DFT results

crystal, symmetry, case, method, remark, result, measured
PCl₅ (phosphorus pentachloride), P2₁/c, -, r2SCAN+D3(BJ), -, density ρ 2.067 g/cm³; average nearest-neighbor distance ⟨d_NN⟩ 2.064 Å; lattice parameter a 10.18 Å; cell length b 11.32 Å; c-axis length 11.62 Å; interaxial angle β in the conventional cell 90.59 deg, "PCl5 (tetragonal, P4/n): density = 2.1 g/cm³"
Sc₂Ti₂BiSb, Cmmm, -, r2SCAN, -, density ρ 6.642 g/cm³; average nearest-neighbor distance ⟨d_NN⟩ 2.893 Å; lattice parameter a 5.765 Å; cell length b 15.54 Å; c-axis length 5.765 Å, -
CdSrCrSnO₆, F4̄3m, -, r2SCAN, -, density ρ 6.447 g/cm³; average nearest-neighbor distance ⟨d_NN⟩ 2.085 Å; lattice parameter a 7.835 Å; ⟨d⟩ from the Cd site to its 12 NNs 2.771 Å, -
AgInP₂SeS₅, P1, -, HSE06+D3, -, density ρ 3.843 g/cm³; average nearest-neighbor distance ⟨d_NN⟩ 2.160 Å; lattice parameter a 6.199 Å; cell length b 6.239 Å; c-axis length 7.008 Å; ⟨d⟩ from the In site to its 6 NNs 2.668 Å, -
In₆N₃PAs₂, P3m1, "P3m1 ordered phase, 17% dissimilar pairs", r2SCAN, -, density ρ 5.981 g/cm³; average nearest-neighbor distance ⟨d_NN⟩ 2.308 Å; lattice parameter a 3.886 Å; c-axis length 38.72 Å, -
Cu₂MgSnSTe₃, Cm, -, r2SCAN, -, density ρ 5.201 g/cm³; average nearest-neighbor distance ⟨d_NN⟩ 2.457 Å; lattice parameter a 8.551 Å; cell length b 8.561 Å; c-axis length 7.319 Å; interaxial angle β in the conventional cell 125.3 deg, -
Fe₅Pb, Cmmm, -, PBEsol, -, density ρ 10.32 g/cm³; average nearest-neighbor distance ⟨d_NN⟩ 2.467 Å; lattice parameter a 3.158 Å; cell length b 12.07 Å; c-axis length 4.107 Å; ⟨d⟩ from the Pb site to its 8 NNs 2.638 Å, -
SiN₂O₇, P6₃/m, -, r2SCAN, -, density ρ 2.889 g/cm³; average nearest-neighbor distance ⟨d_NN⟩ 1.402 Å; lattice parameter a 4.308 Å; ⟨d⟩ from the N site to its 4 NNs 1.408 Å, -
Ta₃Ir₃Ge₂Si, P6̄2m, -, r2SCAN, -, density ρ 15.63 g/cm³; average nearest-neighbor distance ⟨d_NN⟩ 2.531 Å; lattice parameter a 6.460 Å; c-axis length 3.800 Å; ⟨d⟩ from the Ta site to its 11 NNs 2.848 Å, -
MnGa, I4̄m2, -, PBEsol, not the ground state, density ρ 7.444 g/cm³; average nearest-neighbor distance ⟨d_NN⟩ 2.456 Å; lattice parameter a 3.530 Å; c-axis length 17.85 Å; ⟨d⟩ from the Mn site to its 9 NNs 2.593 Å, -
SrPb₂, P2₁/m, -, PBEsol, -, density ρ 8.184 g/cm³; average nearest-neighbor distance ⟨d_NN⟩ 3.163 Å; lattice parameter a 5.124 Å; cell length b 4.790 Å; c-axis length 8.302 Å; interaxial angle β in the conventional cell 90.01 deg, -
Cu3Au-type Ni₃Sn, -, -1.2% axial strain in the [001] direction, r2SCAN, -, density ρ 9.765 g/cm³; average nearest-neighbor distance ⟨d_NN⟩ 2.600 Å; minimum distance from Sn to its nearest neighbors 2.600 Å; longest Sn bond length in the first coordination shell 2.622 Å; avg. transverse strain ε_T 0.431 %, -
NiGe₂F₆, C2/m, -, rev-vdW-DF2, -, density ρ 3.861 g/cm³; average nearest-neighbor distance ⟨d_NN⟩ 1.913 Å; lattice parameter a 8.217 Å; cell length b 5.531 Å; c-axis length 6.030 Å; interaxial angle β in the conventional cell 93.65 deg, -
InF₃ (indium fluoride), R3̄c, (0001) in-plane biaxial strain of -1.5%, PBEsol, -, density ρ 4.848 g/cm³; average nearest-neighbor distance ⟨d_NN⟩ 2.084 Å; minimum distance from In to its nearest neighbors 2.084 Å; longest In bond length in the first coordination shell 2.084 Å; strain perpendicular to the (0001) plane 0.979 %, "unstrained InF3 (hexagonal, R-3c): density = 4.39 g/cm³ (298 K)"
TaCu, R3̄m, -, PBEsol, -, density ρ 13.44 g/cm³; average nearest-neighbor distance ⟨d_NN⟩ 2.764 Å; lattice parameter a 2.764 Å; c-axis length 13.71 Å; smallest separation between any copper atom and another atom 2.764 Å, -
AgCdF3, Pm-3m, -, r2SCAN, -, density ρ 5.634 g/cm³; average nearest-neighbor distance ⟨d_NN⟩ 2.350 Å; lattice parameter a 4.340 Å; ⟨d⟩ from the Cd site to its 6 NNs 2.170 Å, -
B₂SbAs, Cm, "Cm ordered phase, 56% dissimilar pairs", HSE06, -, density ρ 5.798 g/cm³; average nearest-neighbor distance ⟨d_NN⟩ 2.115 Å; lattice parameter a 13.17 Å; cell length b 3.519 Å; c-axis length 8.419 Å; interaxial angle β in the conventional cell 105.9 deg, -
La4CuAg5, Amm2, -, r2SCAN, -, density ρ 7.479 g/cm³; average nearest-neighbor distance ⟨d_NN⟩ 2.896 Å; lattice parameter a 4.741 Å; cell length b 3.824 Å; c-axis length 28.37 Å; ⟨d⟩ from the Cu site to its 3 NNs 2.632 Å, -
NaBiPb2O6, C2/m, -, HSE06, -, density ρ 7.273 g/cm³; average nearest-neighbor distance ⟨d_NN⟩ 2.122 Å; lattice parameter a 11.32 Å; cell length b 5.815 Å; c-axis length 5.655 Å; interaxial angle β in the conventional cell 114.5 deg, -
SnLaCuAsP, Cm, -, PBEsol, -, density ρ 6.256 g/cm³; average nearest-neighbor distance ⟨d_NN⟩ 2.572 Å; lattice parameter a 7.620 Å; cell length b 13.92 Å; c-axis length 6.411 Å; interaxial angle β in the conventional cell 90.58 deg, -
C₁₀H₁₄O₄Ni, P1̄, -, r2SCAN+rVV10, -, density ρ 1.711 g/cm³; average nearest-neighbor distance ⟨d_NN⟩ 1.168 Å; lattice parameter a 4.933 Å; cell length b 7.078 Å; c-axis length 7.886 Å; ⟨d⟩ from the Ni site to its 4 NNs 1.838 Å, -
VCu₃, Pmmn, -, r2SCAN, -, density ρ 8.428 g/cm³; average nearest-neighbor distance ⟨d_NN⟩ 2.498 Å; lattice parameter a 4.164 Å; cell length b 5.401 Å; c-axis length 4.233 Å; smallest separation between any copper atom and another atom 2.495 Å, -
Rb₂SrF₂I₂, I4/mmm, -, PBEsol, -, density ρ 4.197 g/cm³; average nearest-neighbor distance ⟨d_NN⟩ 2.911 Å; lattice parameter a 4.845 Å; c-axis length 18.55 Å; ⟨d⟩ from the Sr site to its 4 NNs 2.423 Å, -
La4Pd3Rh, P-1, P1 order with 25% unlike pairs, r2SCAN, -, density ρ 8.073 g/cm³; average nearest-neighbor distance ⟨d_NN⟩ 2.958 Å; lattice parameter a 7.457 Å; cell length b 7.461 Å; c-axis length 7.952 Å, -